1. orthorhombic Ga2AlAs3 (100) surface (Imm2), d_slab = 10.0 Å: DFT (LDA) ionization potential (IP) 5.3 eV
2. Ti3Ta3Al2C4 (P-3m1), Nb substituting for Ta (6-fold site), 1 in 12: DFT-PBEsol substitutional energy 0.1 eV
3. GST-124, neutral vacancy on the antimony sublattice (site 2 of 2) in a sheet, 28-atom supercell, referenced to the pure elements: DFT-PBEsol (remark: doubtful: it includes the strain energy of another functional's geometry) formation enthalpy 1.7 eV
4. cubic NiCuAl (110) surface (F-43m), d_slab = 9.9 Å: DFT-PBE WF 4.3 eV
5. ZrCoBi (F-43m), (110) surface, 8.8 Å film: DFT-PBEsol ionization potential (IP) 4.1 eV
6. orthorhombic dicalcium stannide, silver incorporated on the calcium sublattice (4-fold site), 1 in every 16 substituted: SevenNet-l3i5 (machine-learned potential) substitutional energy 0.7 eV
7. Ge3Si3N8 (P-6): HSE06@PBE theoretical largest gap near E_F 4.742 eV, theoretical energy gap between occupied and unoccupied states 4.742 eV
8. ε-copper(I) antimonide (100) surface, d_slab = 4.3 Å: DFT-r2SCAN theoretical VBM–CBM gap 0.0 eV
9. monoclinic InGa2Al3As2P4 (Cm): GFN1-xTB (tight binding) highest Γ-point phonon frequency of the simulation cell 385.1 cm⁻¹, enthalpy of mixing ΔH_mix from the Cm end members InGa2Al3As6 and InGa2Al3P6 -23.95 meV atom⁻¹
10. Ga15Ge2As10Sb3 (P1), far pair: PET-MAD-S 1.6+D3(BJ) (machine-learned potential) E_int of the pair (< 0 for attraction) 0.191 eV
11. hexagonal NaMo3S3 (0001) surface (P6_3/m), d_slab = 4.4 Å: DFT-PBE ⟨d_NN⟩ 2.523 Å, film thickness t from the outermost nuclear positions 2.147 Å, shortest interatomic distance 2.434 Å
12. trigonal Sc2InAlN4 (P3m1), neutral vacancy on the aluminum sublattice, 32-atom supercell, referenced to the pure elements: PET-OMat-S (machine-learned potential) formation enthalpy 7.7 eV
13. BiSbSTe2, sheet: AM05 ionization potential (IP) 5.1 eV
14. WSiO4 (I-4m2), Sb substituting for W, 1 in 4: DFT (LDA) (remark: doubtful: it includes the strain energy of another functional's geometry) substitutional energy 1.8 eV
15. Sr2AgAuBi2 (P-6m2), (11-20) surface, 4.9 Å film: DFT-PBE ionization potential (IP) 3.8 eV
16. t-hafnium(IV) oxide (100) surface, d_slab = 7.0 Å: PET-OMat-S (machine-learned potential) surface energy σ 1.0 J/m^2